Gd-Nb co-doped m-ZrO2 (P21/c), 3.12 cat% Gd and 3.12 cat% Nb, zero stress, one Zr30GdNbO64 special quasirandom structure (SQS)
functional: hybrid DFT (HSE06)
one third of the trace of the static dielectric tensor at fixed strain: 19.8
smallest eigenvalue of the static εr tensor at zero strain change: 16.4
intermediate principal value of the clamped static dielectric tensor: 20.5
largest principal static relative permittivity ε^S: 22.3

Mo(110) with a (2×1) array of threefold-coordinated O adatoms at a coverage of 0.5 ML, reaction SiMe3(NMe2) → C5H14NSi* + H* (by C-H scission, on the surface's metal atoms; SiMe3(NMe2) = (dimethylamino)trimethylsilane), 1.12 nm² supercell, gas pressure 10 Pa
functional: transition-state theory on r2SCAN+rVV10
remark: this method missed its lab check on sticking probabilities; assumes that the H is carried off
log10 of the net rate per site in s⁻¹ at 150 °C, for this reaction in the absence of competing ones: 4.3
log10 of the net rate per site in s⁻¹ at 250 °C, for this reaction in the absence of competing ones: 4.0
log10 of the net rate per site in s⁻¹ at 350 °C, for this reaction in the absence of competing ones: 3.4
log10 of the net rate per site in s⁻¹ at 450 °C, for this reaction in the absence of competing ones: 3.0

otherwise clean Si(001)-2×1, with its top three layers of Ge, reaction H* + H* → H2(g) (recombinative desorption) at the two atoms of one dimer (Ge-H and Ge-H), 2.36 nm² slab cell
functional: transition-state theory on rev-vdW-DF2//r2SCAN+rVV10
remark: r2SCAN+rVV10 missed its lab check on barriers; a higher saddle may lie on the way; other bonds change too; the surface rearranged as it relaxed
log10 of the rate constant in s⁻¹ at 400 °C: 1.5
log10 of the rate constant in s⁻¹ at 600 °C: 4.3
log10 of the rate constant in s⁻¹ at 800 °C: 6.1
log10 of the rate constant in s⁻¹ at 1000 °C: 7.3

electron-impact cracking of SiHFClBr gas to SiHClBr⁺ + F + 2e⁻
functional: r2SCAN-D4//ωB97X-D3(BJ)
remark: not checked against measurements
0 K thermochemical limit for the reaction: 14.24 eV

an isolated pair of neutral Be and Ar atoms, lowest electronic state found, spin-unrestricted
functional: scalar-relativistic LDA
remark: unlike r2SCAN's
Nα − Nβ at R = 0.7 Å: 0.00

the gas-phase reaction Si(nPr)(OMe)3 + NH3 → Si(NH2)(OMe)3 + C3H8
functional: ωB97M(2)//PBE0-D3(BJ)
heat of reaction at 298 K (ΔH, negative if exothermic): -65.9 kJ mol⁻¹

gas-phase dissociative ionization e⁻ + SnMe3(SiMe3) → SnMe2(SiMe3)⁺ + CH3 + 2 e⁻
functional: r2SCAN-D4//ωB97X-D3(BJ)
remark: not checked against measurements
0 K thermochemical limit for the reaction: 8.63 eV

chlorine-on-oxygen substitutional defect in Ga2O3 (amorphous), 3-fold O site, pre-defect bonds to Ga of 1.81/1.87/1.92 Å
functional: DFT (r2SCAN)
remark: a learned potential made the glass; not checked against measurements; one site in one model
incorporation energy of ½Cl2 into the O vacancy (initial charge 0, final charge +1, Fermi energy at the CBM, negative if exothermic): 0.19 eV
incorporation energy of ½Cl2 into the O vacancy (initial charge +2, final charge +1, Fermi energy at the CBM, negative if exothermic): -0.52 eV

Ga-Zn-O in the amorphous phase (Ga:Zn at. ratio 1:1), O atom (bonded to 2 Ga and 1 Zn at 1.81 to 1.98 Å), non-defective cell, melt-quench realization 1
functional: LAK on r2SCAN geometries
remark: such values missed their lab check; a learned potential made the glass
¹⁷O quadrupolar coupling constant C_Q: 4.59 MHz

a-HfO2 with an OH site density of 6.7 sites/nm², butyltrihydroxysilane adsorbed, lateral cell area: 1.19 nm²
functional: rev-vdW-DF2//r2SCAN+rVV10
remark: not checked against measurements; one patch of a glass that a learned potential made
E_ads of the molecule (negative = bound): -1.64 eV

gas-phase dissociation InMe2(AsH3)⁻ → InMe(AsH3)⁻ + CH3
functional: ωB97M-V//ωB97X-D3(BJ)
remark: not checked against measurements
D(0 K): 2.30 eV

initially clean W(110) after adsorption of 14.2 Cl atoms per nm², reaction HCl(g) → Cl(surface) + 1/2 H2(g), lateral cell area of 0.85 nm²
functional: rev-vdW-DF2//r2SCAN+rVV10
remark: r2SCAN+rVV10 missed its lab check; a rebuilt layer, which a real surface needn't reach
integral reaction energy at this coverage, averaged from zero coverage: -1.11 eV

reactant complex of the gas-phase abstraction Ir(MeCp)(cod) + CH3 → Ir(cyclo[CH2CH2CHCHCH2CHCHCH])(MeCp) + CH4, doublet; cod: 1,5-cyclooctadiene
functional: PBE0-D3(BJ)//ωB97X-D3(BJ)
remark: not checked against measurements
enthalpy at 298 K with respect to the infinitely separated reactants: -7.6 kJ mol⁻¹

α-cristobalite SiO2(101) with 4.9 single silanols per nm², etch step (*CH2)(*O)2SiF + HCl(g) → (*O)2SiClF + *CH3 (HCl breaking the Si-C back bond; CH2 in place of one of the site's O neighbours), 1.63 nm² cell
functional: r2SCAN+rVV10
r(Si-Cl) at the TS, bond formed: 2.55 angstrom
r(C-H) at the TS, bond formed: 1.19 angstrom
r(Cl-H) at the TS, bond broken: 1.91 angstrom
r(Si-C) at the TS, bond broken: 2.12 angstrom
ω_imag at the TS, lower bound on its absolute value: 285 cm^-1

Mo-doped In2O3 (Ia-3, 6.25% of In sites substituted, 1.9×10²¹ cm⁻³), ordered array of neutral impurities, 6 nearest-neighbor O, pure host's r2SCAN lattice, local symmetry -3, spin-orbit coupling neglected
functional: TASK on r2SCAN geometries
remark: not checked against measurements; another form is close in energy, and other methods may prefer it
change in VBM energy due to doping, with the host atom cores as reference: -0.047 eV
Bloch character retained by the valence band edge: 85 %
percentage contribution of molybdenum to the valence band maximum (VBM): 0.5 %
VBM spin splitting (minority − majority): 0.019 eV

the gas-phase dissociation BCl(NEtMe) → B(NEtMe) + Cl
functional: PBE0-D3(BJ)//ωB97X-D3(BJ)
remark: not checked against measurements
bond dissociation energy (BDE) at 0 K: 4.03 eV

fluorinated wurtzite ZnO(10-10), with 11.9 F per nm², reaction Zn(C2H5)* + F* + Zn(C2H5)2(g) → Zn(C2H5)2* + ZnF(C2H5)(g) at a top Zn atom (originally bonded to 4 F and 1 O), 1.34 nm² cell
functional: RPBE//r2SCAN+rVV10
remark: not checked against measurements; a state may be metastable; the surface is metastable, as it has a lower form
ΔE of ligand uptake: 0.34 eV

MoOCl3* on tetragonal MoSi2(110) (Mo/Si termination)
functional: rev-vdW-DF2
d(Mo_ads–Si_surf), shortest: 2.50 angstrom
shortest Mo_ads–Mo_surf distance: 2.87 angstrom
d(Cl_ads–Mo_surf), shortest: 2.53 angstrom
d(O_ads–Mo_surf), shortest: 2.05 angstrom
longest Mo-Cl bond length in the adsorbate: 2.50 angstrom
Mo–O bond length in the adsorbate: 1.82 angstrom

aqueous conversion of [InF3(H2O)4] (pentagonal bipyramidal, singlet) to [InF3(H2O)3] (octahedral, singlet), H₂O(l) used to balance the equation
functional: ωB97M-V/SMD//B3LYP-D4 with no outer waters
remark: not checked against measurements
ΔG° at 25 °C: -19.2 kJ mol⁻¹

SiF2CH3* → SiFCH3* + F* on C49 TiSi2(021) (Si-terminated, a < c < b setting)
functional: rev-vdW-DF2
d(Si–F) at the transition state for the bond being cleaved: 2.02 angstrom
rigid-slab imaginary frequency at the first-order saddle point, given as a positive number: 107 cm^-1
total net Bader charge of the adsorbed species in the TS geometry: -0.67 e
ZPE(TS) − ZPE(reactant state): -0.04 eV

unstrained Si0.5Ge0.5(001) with an overlayer of SiO2, Si atom (bonded to 4 O at 1.61 to 1.64 Å; 1.4 Å into the amorphous SiO2 from the interface) in a stack
functional: PBEsol ΔSCF on HSE06 geometries
remark: atoms' shifts narrowly missed their lab check; one small model of the interface; the alloy is an ordered stand-in; the frozen core made Si's shifts 12% too large in test molecules; includes this model's interface dipole
Si 2p chemical shift from the average binding energy in the bulk-like region of the Si0.5Ge0.5: 3.14 eV
initial-state component of the silicon 2p chemical shift from the mean peak position inside the Si0.5Ge0.5: 1.25 eV
core-hole screening contribution to the Si 2p shift with respect to the average line in the interior of the Si0.5Ge0.5: 1.89 eV

monoclinic Hf0.5Zr0.5O2 (P21/c) with uncompensated O vacancies on 3.12% of O sites, film constrained in plane to the (111) net of the polar phase, biaxially strained by +2%, own lowest-energy orientation, alloy modeled by one Hf16Zr16O62 SQS
functional: DFT-LDA
remark: not checked against measurements
one third of the trace of the static dielectric tensor at fixed strain: 20.0
static κ normal to the film at fixed strain, with the long axis about 55° and the 2-fold axis about 55° off the film normal and the normal in the obtuse angle: 20.6
⟨ε∞⟩: 5.85
smallest eigenvalue of the static εr tensor at zero strain change: 17.4
intermediate principal value of the clamped static dielectric tensor: 20.8
largest principal static relative permittivity ε^S: 21.9

Cl on O's site in amorphous In-Ga-Zn oxide (In:Ga:Zn = 2:3:1), at an O site originally bonded to Ga at 1.88 Å, Ga at 2.02 Å, Zn at 2.12 Å, In at 2.22 Å, Fermi level at the conduction band minimum, against ½Cl2 and ½O2
functional: DFT (r2SCAN)
remark: a learned potential made the glass; not checked against measurements; one site in one model
energy of formation for charge state +1: 2.37 eV

amorphous InGaZnO4 generated with a cooling rate of 270 K/ps, O atom (of a hydroxyl; neighbours Zn at 1.98 Å (which has 4 O), Zn at 1.99 Å (5 O), In at 2.13 Å (5 O); H at 1.030 Å; 1.03 Å from the defect) at interstitial H (charge +1; as a hydroxyl; nearest metals Zn at 2.4 Å, Zn at 2.5 Å, Zn at 2.6 Å, Ga at 2.6 Å and In at 2.6 Å), spectrum broadened by 1 eV, photon energies calibrated using the experimental ZnO peak
functional: LAK with a full core hole on r2SCAN geometries
remark: such values missed their lab check; a learned potential made the glass
O K-edge absorption threshold (taken at a cross-section of 0.25 Mb): 533.43 eV
O K-edge XAS intensity-weighted average energy (IWAE, 528–548 eV): 540.02 eV
O K-edge NEXAFS peak position (1st of 2): 540.7 eV
O K-edge XAS peak position (peak 2 of 2): 546.6 eV